rearranged form of fluorinated β-Ga2O3(010), with terminal F and bridging F, recoil ejection of O from the surface, kick 50° from the outward normal at a random open azimuth to the O atom, which has 3 O-Ga bonds to the surface and lies 1.75 Å below the highest atom, 1.37 nm² cell at 0 K by r2SCAN molecular dynamics (remark: not checked against measurements; it passes close to another atom; from the kinematics of one elastic head-on hit from behind, so not a sputtering threshold) → E_min for He ions to deliver the threshold recoil 18.5 eV, E_min for Ne ions to deliver the threshold recoil 12.0 eV, E_min for Ar ions to deliver the threshold recoil 14.5 eV, E_min for Kr ions to deliver the threshold recoil 22.0 eV, E_min for Xe ions to deliver the threshold recoil 30.6 eV, incident e⁻ energy at the onset of ejection by direct momentum transfer 80.0 keV
amorphous SiO2 with 1.4 free OH per nm², ligand transfer O* + SiF4 → O-SiF3* + F*, which hands F to a top Si atom (originally bonded to 4 O), 1.45 nm² cell by rev-vdW-DF2//r2SCAN+rVV10 (remark: not checked against measurements; one patch of a glass that a learned potential made; the site is in a strained three-membered ring; the surface is metastable, as it has a lower form) → ΔE‡ relative to the adsorbed state 0.95 eV, energy of the transition state relative to the isolated reactants 0.62 eV, reverse barrier 2.19 eV, overall energy barrier (largest energy rise from any state to any later state) 0.95 eV
amorphous indium gallium zinc oxide with an atomic ratio of In:Ga:Zn = 10:1:1, O atom (bonded to 3 In and 1 Zn at 2.04 to 2.28 Å), defect-free, melt-quenched sample 5 by HSE06 on r2SCAN geometries (remark: such values missed their lab check; a learned potential made the glass) → ¹⁷O quadrupole coupling constant (C_Q) 3.64 MHz
(001)-oriented polar orthorhombic ZrO2 (space group Pca2_1) between short-circuited titanium-terminated TiN(111) electrodes, 8 cation planes thick, rock-salt TiN strained to fit the film, abrupt single-domain model, polarization counted from cubic fluorite, with 1/2 O added and 1/2 H added for each outermost cation at its top interface, polarized away from the top interface by r2SCAN+rVV10 (remark: not checked against measurements; a band edge is near the Fermi level in r2SCAN+rVV10, so carriers may spill into the film) → normal component of the zero-field polarization for the geometry of the film's central layers, measured from centrosymmetric cubic fluorite 47.4 μC/cm², electric displacement D at the film center 45.8 μC/cm²
P at one Ti site 0.2 Å deep in the TiN(100) slab, P displaced from the lattice site after relaxation by rev-vdW-DF2 (remark: this method missed its lab check on pure metals) → substitution energy of P for Ti (P referenced to gas-phase PH3 minus 3/2 H2, Ti to solid Ti) 3.68 eV, ΔE_seg (this site minus the equivalent site at 4.2 Å depth) -2.00 eV
gas-phase TS for protolytic formation of RuClI(CO)3 from RuCl2(CO)3 and HI with release of HCl, on the singlet surface by ωB97X-D3(BJ) → magnitude of the imaginary wavenumber 281 1/cm, Hirshfeld fragment charge (first reactant) -0.16 e
InGaZnO4 in a low-density amorphous state at 4.75 g/cm³, O atom (bonded to 2 In, 1 Ga and 1 Zn; 2.59 Å from the defect) at an O vacancy with one H 4.1 Å away (charge +1; as H on metal; the missing O was bonded to 2 Ga and 1 Zn; the metals nearest to the vacant site are Zn at 2.0 Å, Ga at 2.5 Å, Ga at 3.3 Å, In at 3.6 Å and In at 3.7 Å) by HSE06 on r2SCAN geometries (remark: such values missed their lab check; a learned potential made the glass; includes a lasting rearrangement of the glass) → ¹⁷O quadrupole coupling constant (C_Q) 4.71 MHz
amorphous ternary oxide containing gallium and zinc in a mole ratio of 5 to 1, Ga atom (neighbours O at 1.82, 1.82, 1.82 and 1.95 Å; nearest metal Ga at 3.00 Å; 2.41 Å from the defect) at interstitial H (charge +1; as a hydroxyl; nearest metals Ga at 2.4 Å, Ga at 2.4 Å, Ga at 2.4 Å, Ga at 2.5 Å and Ga at 2.9 Å) by LAK on r2SCAN geometries (remark: such values missed their lab check; a learned potential made the glass) → ⁷¹Ga quadrupolar coupling constant C_Q 28.2 MHz, electric field gradient asymmetry parameter 0.60
gaseous AsCl2(NiPr2), name: dichloro(diisopropylamino)arsine by PBE0-D3(BJ)//ωB97X-D3(BJ) (remark: not checked against measurements) → ionization energy without geometry relaxation 8.33 eV, AEA 1.32 eV, vertical detachment energy of the anion 3.41 eV
the first transition state in the aqueous cleavage of the Si-O bond of Si(OH)3-OSi(OH)2F (a cluster model of SiO2) by acid hydrolysis with H3O⁺, 3 further explicit waters, etchant at 1 mol/L, associative path; at this point: Si-O forms and H transfer by B3LYP-D4/C-PCM → Si(central)–O(leaving) bond length 1.622 Å, magnitude of the imaginary wavenumber 155 1/cm, incipient Si–O bond length 2.349 Å, angle of the bond being formed to the leaving-group bond 85 °
O vacancy near the (1-100)-oriented 4H-SiC/SiO2 interface, 3.1 Å into the amorphous SiO2 from interface 1, at a site bonded to 2 Si, Fermi level at the VBM of 4H-SiC, against O2 molecules by hybrid DFT (HSE06) (remark: one site in one model; not checked against measurements) → formation energy (q = 0) 5.70 eV
4H-silicon carbide, silicon antisite on the carbon site paired with a silicon antisite on the carbon site, 4H polytype, charge 0, Cs symmetry, local vibrational mode: the 5th highest of 5, in a phonon gap by DFT (r2SCAN) (remark: its lab check passed, but had no case like this) → harmonic vibrational wavenumber 650 1/cm, harmonic vibrational frequency with silicon-30 substituted for the defect's silicon-28 atom 645 1/cm
fluorinated (111) surface of cubic bixbyite In2O3, 3.4 F atoms/nm², ligand transfer F* + SiCl4 → Cl* + SiFCl3, which hands Cl to a top In atom (originally bonded to 3 O and 3 F), 1.78 nm^2 surface supercell by transition-state theory on ωB97M-V//r2SCAN+rVV10 (remark: r2SCAN+rVV10 missed its lab check on barriers; the reagent may bind far more strongly at the surface's O) → log10(k/s⁻¹) from the adsorbed state at 150 °C 2.5, log10(k/s⁻¹) from the adsorbed state at 250 °C 4.2, log10(k/s⁻¹) from the adsorbed state at 350 °C 5.4
hydrogen-free a-SiOC containing 9 at.% carbon (Si42C10O64 cell), reaction Si-C + CH3OH → Si-OCH3 + H-C of one molecule with one Si-C bond, at one 2.05 Å bond picked for a low transition state, with the attacked Si bonded to 2 O and 2 C, and the leaving C to 4 Si at angles of 100°, 101° and 113° to the bond, before the molecule comes by r2SCAN+rVV10 (remark: the glass is a bond-switching model) → Bader atomic charge Q of the attacked silicon centre 2.95 e, Bader charge on the leaving C atom -2.66 e
dissociation of adsorbed MoO2F2 into adsorbed MoOF2 and O on Zn-precovered Mo(110) (14.3 Zn atoms per nm²), cell cross-section 1.12 nm^2 by optB88-vdW//rev-vdW-DF2 (remark: the same calculation in rev-vdW-DF2 missed its lab check on clean surfaces' barriers; the barrier may be too high, as the path starts above the reactants' lowest state) → activation energy (Ea) relative to the adsorbed reactant state 1.44 eV, ETS relative to the gas-phase reactant 0.20 eV
F-Si(100) surface (2×1, 1 F on each dimer atom), etch step (*Ge)(*Si)(*SiF)SiF + F(g) → (*Ge)(*SiF)SiF2 + *Si• (F• breaking the Si-Si back bond; Ge in place of one of the site's Si neighbours), supercell cross-section 1.18 nm² by HSE06-D3(BJ)//r2SCAN+rVV10 (remark: not checked against measurements) → energy change on forming the product from the separated reactants -3.49 eV
gaseous PdH(hfac), name: (hexafluoroacetylacetonato)hydridopalladium by ωB97M-V without VV10//ωB97X-D3(BJ) (remark: not checked against measurements) → mean static electronic polarizability volume α′ 15.9 Å3
reaction Rh(EtCp)(chd)* → Rh(cyclo[CH2CHCHCHCHCH])(EtCp)* + H* on Rh(211) precovered with 7.3 CO per nm², 1.78 nm² cell, chd: 1,3-cyclohexadiene by optB88-vdW//rev-vdW-DF2 (remark: the same calculation in rev-vdW-DF2 missed its lab check on clean surfaces' barriers; the barrier may be far too high, as the path may not begin at the reactant's lowest pose; the barrier may be too low, as DFT didn't follow the whole path) → activation energy (Ea) relative to the adsorbed reactant state 1.88 eV, ETS relative to the gas-phase reactant -0.95 eV
alpha-Al2O3 (R-3c), Ca on Al's site next to Y on Al's site, charge 0, spin 1/2, about C1 symmetry, nucleus: O with 2 Al at 1.84 to 1.91 Å, 1 Y at 2.10 Å and 1 Ca at 2.23 Å, 2.26 Å from the atom with the most spin by r2SCAN on HSE06 geometries (remark: in a test radical the isotropic part was over 25% off the all-electron value) → isotropic hyperfine parameter a for ¹⁷O -61.8 MHz, axial component of the ¹⁷O hyperfine tensor, (A∥ − A_iso)/2 -44.9 MHz
otherwise H-terminated Si0.75Ge0.25(001)-(2×1), coherently strained to Si (−1.0% strain), reaction Cl* + H* → HCl(g) (recombinative desorption) at neighbouring atoms of two dimers in one row (Si-Cl and Ge-H), periodic surface cell, 2.36 nm² by RPBE//r2SCAN+rVV10 (remark: not checked against measurements; one random arrangement of the alloy) → energy of reaction to the separated products 2.43 eV, ΔEr to the adsorbed product state, prior to desorption 2.54 eV, ΔE_des of the gaseous product -0.11 eV
SiH3N(CH3)2 adsorbed on Co/Si-terminated CoSi(100) precovered with 4.3 PF3 per nm², 1.17 nm² cell by rev-vdW-DF2 (remark: an adsorbed state may be short-lived) → Bader charge on the adsorbate (net) 0.18 e, work function change upon adsorption, ΔΦ -0.55 eV, highest harmonic vibrational frequency of the adsorbate 3062 1/cm
bare Pd(111), ordered monolayer of the amine C6H7N (R-NH2 → RNH2*, R = phenyl), 5.09 molecules per nm², 2 per cell by rev-vdW-DF2 (remark: not checked against measurements; r2SCAN+rVV10's magnetism here may be an artefact; not every molecule is bonded to the surface; without spin, though the layer may be magnetic) → average reaction energy per adsorbate (uncoated surface and gas as reference, negative = favourable) -0.98 eV, reaction energy per unit area relative to the uncoated surface and gas-phase molecules (negative = favorable) -5.0 eV/nm²
free h-BN monolayer in vacuum, one impact of a neutral 50 eV Ar atom, incident at 75° from the normal, on a line that passes 1.75 Å from N at the top and 1.78 Å from B at the top, slab at 0 K by r2SCAN molecular dynamics (remark: one trajectory, not a mean) → E_kin of the remaining atoms at the final time step (174 fs) 2.04 eV, rise in the system's potential energy when the run ends at 174 fs 2.17 eV, energy dissipated by the damping representing the surrounding solid by the end of the 174 fs run 0.25 eV
aqueous oxidation of the Si-Sb bond of Si(OH)3-SbH2 (a cluster model of antimony-doped silicon) by HO2⁻, reactants plus 3 explicit H2O, etchant conc. 1 M, multistep oxidative route by B3LYP-D4/C-PCM (remark: this method missed its lab check) → ΔG(lower → upper point) at T = 25 °C using the barrier-determining pair from ωB97M-V 50.9 kJ/mol
BH2OC(CF3)(CHC(CF3)(O))(ads) → BHOC(CF3)(CHC(CF3)(O))(ads) + H(ads) on Ir(111) by harmonic transition-state theory on optB88-vdW//rev-vdW-DF2 (remark: the same calculation in rev-vdW-DF2 missed its lab check on barriers; the path may not begin at the reactant's pose; no saddle was found on the path) → log10 of the site-normalized backward rate constant in s⁻¹ at unit coverages, 300 °C 10.3
the gas-phase oxidative addition Mo(CH2CHCHCH2)2 + SiH2Cl2 → Mo(CH2CHCHCH2)2(SiH2Cl)Cl by r2SCAN-D4//ωB97X-D3(BJ) (remark: the same calculation in ωB97M-V missed its lab check on activation energies; a lower saddle may exist) → activation enthalpy ΔH‡ at 298 K for the triplet pathway from isolated reactants -5.4 kJ/mol
vacant oxygen site near the boundary between (11-20)-oriented ZnO and its amorphous Al2O3 overlayer, at a depth of 5.3 Å in amorphous Al2O3 from interface 2, 3-fold coordinated by Al by TASK (remark: one site in one model; a nearby site is lower; a lower state of another sort isn't counted; not converged with the cell's size; a lower structure may be missing; the same calculation in HSE06 missed its lab check) → spacing of the (q/q−1) and (q+1/q) charge transition levels, U_eff = ε(q/q−1) − ε(q+1/q), at q = +1 -2.25 eV
hafnium oxide (HfO2), O recoil, baddeleyite structure, monoclinic angle β = 99°, a < b < c, 0 K, cell size 192 atoms, knock-on atom 4-coordinated by hafnium, initial kinetic energy 42.8 eV, directed about 3° from [100] and 61° from one of its outward bond vectors, recoil axis offset 1.1 Å from the oxygen atom 2.8 Å ahead, single simulation by r2SCAN molecular dynamics → residual Hf vacancy count 0.00, residual O vacancy count 1, number of displaced atoms remaining (interstitial, off-site or antisite) 2, number of atoms relocated to another lattice site of their own species 0.00, final PKA distance d_final from its starting site 7.1 Å
H diffusion toward the bulk at the (100) face of Ni in its ferromagnetic state, without tunnelling corrections, from the most favourable site in the first 2.15 Å below the surface to the most favourable one 2.15–4.3 Å deep, 1.8 H atoms/nm² by r2SCAN+rVV10 + harmonic transition-state theory on rescaled rev-vdW-DF2 geometries and vibrations (remark: the same calculation in rev-vdW-DF2 missed its lab check) → log10 k (k in s⁻¹) at 200 °C 8.7, log10 k (k in s⁻¹) at 300 °C 9.5, log10 k (k in s⁻¹) at 400 °C 10.0
Nb single atom on free-standing 1H-phase MoS2 monolayer with one Re dopant occupying one Mo site by HSE06+rVV10 on r2SCAN+rVV10 geometries (remark: the same calculation in r2SCAN+rVV10 missed its lab check) → saddle-point energy for permeation relative to the free atom -2.67 eV, saddle-point energy for permeation through the sheet, relative to an adatom on the pristine sheet 0.02 eV
β-Si3N4(0001) with 6.0 NH2 and 6.0 NH per nm², etch step (*N)Si(OH)3 + H2O(g) + H2O(g) → *NH + H2O(g) + Si(OH)4(g) (H2O breaking the last Si-N back bond, with a second H2O as the proton's relay; once the site has reacted with 2 H2O), 1.50 nm² cell by transition-state theory on HSE06-D3(BJ)//r2SCAN+rVV10 with a ωB97M-V cluster correction (remark: r2SCAN+rVV10 missed its lab check on barriers) → log10(k/s⁻¹) for barrier crossing from the adsorbed state at 25 °C -19.0, log10(k/s⁻¹) for barrier crossing from the adsorbed state at 250 °C -5.4, log10(k/s⁻¹) for barrier crossing from the adsorbed state at 600 °C 1.9
In segregant at the Σ11 (332)[1-10] STGB in fcc Cu, areal solute density 1/1.20 nm⁻² by DFT (r2SCAN) (remark: not checked against measurements) → energy change on moving the solute from a substitutional site in bulk Cu to its most stable site on either fracture surface -1.31 eV